Simulation summary

Within LDA, ordered ZrSe0.5Te1.5 (P3m1) is found to have a density of states within about 0.4 eV of the Fermi level of 0.520 states/eV per atom.